Simulation summary

Calculations on the initial uptake of RuO4 after the inhibitor ethanol (100 Pa; a full layer wherever it stays) on adsorbate-free TiN(100) versus a-Si3N4 with coverages of 4.3 NH2 nm⁻² and 4.3 NH nm⁻² (precursor at 10 Pa) with transition-state theory on rev-vdW-DF2//r2SCAN+rVV10 (no better than guessing on published processes) (remark: this method missed its lab check on sticking probabilities; first steps on ideal surfaces, not a film's selectivity; one patch of a glass that a learned potential made; the limits are for a further step that takes 1 s or no time; the slab has a lower form; this approach missed its lab check on selectivity; uptake on Si3N4 is rough; uptake on TiN(100) is rough) yield a lower limit of log10 of the uptake rate on TiN(100) over that on Si3N4 (350 °C) of 7.8 and a upper limit of log10 of the uptake rate on TiN(100) over that on Si3N4 (350 °C) of 10.1.
Calculations on F on O's site in amorphous In-Zn oxide (In:Zn = 1:2) (charge +1, as a fluoride ion, with F bonded to Zn at 2.11 Å, In at 2.15 Å, In at 2.21 Å) with r²SCAN (remark: a learned potential made the glass) yield a highest harmonic wavenumber of the defect's atoms, with the host held of 394 cm-1 and a Bader charge of that F of -0.80 e.
Calculations on the reaction Si-C + CH3OH → Si-OCH3 + H-C of one molecule with one Si-C bond in hydrogenated amorphous silicon carbon nitride (SiCN:H) with 39 at.% H (model composition Si36N22C28H54) (at one 1.9 Å bond picked as typical, with the attacked Si bonded to 1 N and 3 C, and the leaving C to 1 H and 3 Si at angles of 104°, 110° and 121° to the bond, with the molecule beside it, before it reacts) with r2SCAN+rVV10 (remark: the glass is a bond-switching model) yield a Bader charge of the attacked Si of 2.82 e, a Bader charge of the leaving C of -2.12 e, a Bader charge of the molecule's O of -1.17 e and a Bader charge of the transferred H of 0.60 e.
Calculations on the complex formed by a Ga vacancy and Si at the Ga position (V_{Ga}–Si_{Ga}) in CuAu-I ordered In0.5Ga0.5As (P-4m2, tetragonal) (an ordered alloy, in its lowest form at each charge) with HSE (remark: not checked against measurements) yield a lowest principal value of the elastic dipole (positive if it expands the crystal) (charge -1, Fermi level at the valence band top) of -9.1 eV, a middle principal value of the elastic dipole (positive if it expands the crystal) (charge -1, Fermi level at the valence band top) of -6.5 eV and a highest principal value of the elastic dipole (positive if it expands the crystal) (charge -1, Fermi level at the valence band top) of -4.0 eV.
With PBEsol ΔSCF on r2SCAN+rVV10 geometries, we obtain for a Cl atom (bonded to Si, and to Al of the surface; one of 2 alike) of intact adsorbed SiH2Cl2 on bare Al(111) surface (coverage 0.91 per nm²) (remark: not checked against measurements; partly dissociated, with a bond stretched by over 18%; at best metastable, as a reacted form is lower) a core-level Cl 2p3/2 binding-energy shift (relative to Cl bonded to Si in gaseous SiH2Cl2, after adding the adsorbate-free surface's work function) of -3.45 eV.
Calculations on gaseous NMe2Pr (name: N,N-dimethylpropylamine) with ωB97M-V//ωB97X-D3(BJ) yield a change in the cation's energy on relaxing from the neutral's geometry of -0.71 eV.
Calculations on Zr5Ir3 (P63/mcm, hexagonal) (r2SCAN structure) with GGA-PBEsol yield a mean Fermi velocity of 2.85 ×10⁵ m/s.
Calculations on the complex formed by a native O interstitial and Zr at the Hf position (O_{i}–Zr_{Hf}) in monoclinic hafnia (charge -2, atom: O with 1 Zr at 2.08 Å, 2 Hf at 2.11 to 2.17 Å and 6 O at 2.34 to 2.70 Å, part of the defect) with PBEsol ΔSCF on r2SCAN geometries (remark: such values missed their lab check) yield a core-level O 1s binding-energy shift (relative to the mean over O's sites in the perfect crystal) of -1.44 eV.